DFT results

1. monoclinic Mn₄S₃Se (Cm): r2SCAN (remark: not the ground state) mean distance from the Mn site to its 4 nearest neighbours 2.475 Å
2. Mn3HgTe4 (Pm): r2SCAN (remark: not the ground state) mean distance from the Mn site to its 4 nearest neighbours 2.757 Å